Simulation summary

Compound & Space group & Case & Theory & Remark & Result \\
\hline
Na$_2$CuTiS$_4$ & P$\bar{6}$m2 & point defect Nb$_\text{Ti}$, 1 in 4 & AM05 & doubtful & D(E) averaged from about 0.4 eV below to about 0.4 eV above E$_F$ 0.519 states/eV per atom \\
IrCuAl4 & I422 & - & PBEsol & - & D(E) averaged from about 0.4 eV below to about 0.4 eV above E$_F$ 0.419 states/eV per atom \\
Ge$_3$Si$_2$C & P3m1 & point defect Bi$_\text{Ge}$ (next to 3 Ge and 1 Si), 1 in 12 & GFN1-xTB (tight binding) & - & D(E) averaged from about 0.4 eV below to about 0.4 eV above E$_F$ 0.211 states/eV per atom \\
TaWMo3P5 & P3m1 & neutral Mo-on-P antisite (site 4 of 5), 30-atom cell & r²SCAN & - & D(E) averaged from about 0.4 eV below to about 0.4 eV above E$_F$ 0.377 states/eV per atom \\
vulcanite (cupric telluride) & Pmmn & point defect V$_\text{Cu}^{×}$, 32-atom cell & vdW-DF & - & D(E) averaged from about 0.4 eV below to about 0.4 eV above E$_F$ 0.403 states/eV per atom \\
MoSi$_3$C$_4$ & P3m1 & point defect Al$_\text{Si}$ (site 3 of 3), 1 in 12 & LDA & doubtful: the average over energy may be far from the value at the Fermi level itself, and can even change the other way & D(E) averaged from about 0.4 eV below to about 0.4 eV above E$_F$ 0.289 states/eV per atom \\
HfTa$_3$WC$_5$ & Imm2 & - & RPBE & - & D(E) averaged from about 0.4 eV below to about 0.4 eV above E$_F$ 0.324 states/eV per atom \\
Ga$_4$Al$_2$N$_3$As$_3$ & P3m1 & point defect In$_\text{Ga}$ (site 3 of 4), 1 in 12 & LDA & - & D(E) averaged from about 0.4 eV below to about 0.4 eV above E$_F$ 0.091 states/eV per atom \\
Nb$_5$C$_2$N$_3$ & Cm & - & AM05 & - & D(E) averaged from about 0.4 eV below to about 0.4 eV above E$_F$ 0.452 states/eV per atom \\
CsCd$_4$As$_3$ & R$\bar{3}$m & point defect V$_\text{Cs}^{×}$, 32-atom cell & PBEsol & - & D(E) averaged from about 0.4 eV below to about 0.4 eV above E$_F$ 0.244 states/eV per atom \\
HfTaC$_2$ & R$\bar{3}$m & - & AM05 & - & D(E) averaged from about 0.4 eV below to about 0.4 eV above E$_F$ 0.267 states/eV per atom \\
InGa$_2$AsSb$_2$ & P3m1 & - & PBE+D3(BJ) & - & D(E) averaged from about 0.4 eV below to about 0.4 eV above E$_F$ 0.085 states/eV per atom \\
α-pentatantalum trisilicide & I4/mcm & point defect Ge$_\text{Si}$ (9-fold site), 16.7% Ge & LDA & - & D(E) averaged from about 0.4 eV below to about 0.4 eV above E$_F$ 0.383 states/eV per atom \\
TaNbRu$_5$Co & Immm & point defect Zr$_\text{Nb}$, 1 in 4 & PBE+rVV10L & - & D(E) averaged from about 0.4 eV below to about 0.4 eV above E$_F$ 1.157 states/eV per atom \\
MoAlB MAB phase & Cmcm & neutral Mo-on-Al antisite, 30-atom cell & PBEsol & - & D(E) averaged from about 0.4 eV below to about 0.4 eV above E$_F$ 0.368 states/eV per atom \\
Nb$_2$CN & R$\bar{3}$m & point defect V$_\text{Nb}^{×}$, 28-atom cell & PBEsol & - & D(E) averaged from about 0.4 eV below to about 0.4 eV above E$_F$ 0.338 states/eV per atom \\
Nb2WCN2 & P3m1 & - & PW91 & doubtful & D(E) averaged from about 0.4 eV below to about 0.4 eV above E$_F$ 0.176 states/eV per atom \\
Ge2PbC3 & P3m1 & neutral Ge vacancy (site 1 of 2), 24-atom cell & PBEsol & - & D(E) averaged from about 0.4 eV below to about 0.4 eV above E$_F$ 0.156 states/eV per atom \\
WMoN2 & P3m1 & neutral W vacancy (site 1 of 2), 32-atom cell & PW91 & - & D(E) averaged from about 0.4 eV below to about 0.4 eV above E$_F$ 0.356 states/eV per atom \\
Sn$_3$CuO$_4$ & P4mm & - & rVV10 & doubtful & D(E) averaged from about 0.4 eV below to about 0.4 eV above E$_F$ 0.192 states/eV per atom \\
Pt3S2Se4 & P3m1 & Br substituting for Se (site 4 of 4), 6.25% Br & r2SCAN+D3(BJ)-ATM & doubtful: it relaxed to a cell whose proportions differ from the given one's by over 8% & D(E) averaged from about 0.4 eV below to about 0.4 eV above E$_F$ 0.165 states/eV per atom \\
NaLi$_5$ & P$\bar{6}$2m & - & PBEsol & - & D(E) averaged from about 0.4 eV below to about 0.4 eV above E$_F$ 0.477 states/eV per atom; highest Γ-point phonon frequency of the simulation cell 292.7 cm^-1; orientationally averaged unscreened plasma frequency 5.885 eV; Drude plasma frequency for light polarized in the basal plane 5.819 eV; bare c-axis plasma frequency ω$_p$,c 6.015 eV; mean ρ$_0$ × λ over crystal directions 11.18 10⁻¹⁶ Ω m² \\
ZrTa$_4$C$_5$ & R$\bar{3}$m & - & r²SCAN & - & D(E) averaged from about 0.4 eV below to about 0.4 eV above E$_F$ 0.275 states/eV per atom \\
MoSi$_2$C$_3$ & P3m1 & point defect V$_\text{Si}^{×}$ (site 2 of 2), 24-atom cell & PBEsol & - & D(E) averaged from about 0.4 eV below to about 0.4 eV above E$_F$ 0.312 states/eV per atom \\
GaAlNAs & P3m1 & C substituting for N, 11.1% C & PBEsol & - & D(E) averaged from about 0.4 eV below to about 0.4 eV above E$_F$ 0.141 states/eV per atom \\
TaP & P-6m2 & Mo substituting for Ta, under -1.2% of biaxial strain in the (0001) plane, 1 in 18 & PBE & - & D(E) averaged from about 0.4 eV below to about 0.4 eV above E$_F$ 0.176 states/eV per atom \\
IrCu2Al3 & Cmmm & neutral Cu-on-Al antisite (8-fold site), 24-atom cell & rSCAN & - & D(E) averaged from about 0.4 eV below to about 0.4 eV above E$_F$ 0.228 states/eV per atom \\
TiPt3SSe7 & Pm & - & PBE+D3(BJ) & doubtful: it relaxed to a cell whose proportions differ from the given one's by over 8% & D(E) averaged from about 0.4 eV below to about 0.4 eV above E$_F$ 0.229 states/eV per atom \\
ZrWC & P3m1 & neutral Zr-on-W antisite, 27-atom cell & PBE & - & D(E) averaged from about 0.4 eV below to about 0.4 eV above E$_F$ 0.581 states/eV per atom \\
NbMoS$_2$Se$_2$ & P$\bar{6}$m2 & - & rev-vdW-DF2 & doubtful & D(E) averaged from about 0.4 eV below to about 0.4 eV above E$_F$ 0.423 states/eV per atom \\
calcium diantimonide & P2$_1$/m & - & PW91 & - & D(E) averaged from about 0.4 eV below to about 0.4 eV above E$_F$ 0.282 states/eV per atom \\
TaSnSeS$_3$ & - & two-dimensional structure & r²SCAN & - & D(E) averaged from about 0.4 eV below to about 0.4 eV above E$_F$ 0.330 states/eV per atom; mixing energy relative to isostructural TaSnS$_4$ and TaSnSe$_4$ sheets -1.787 meV atom⁻¹ \\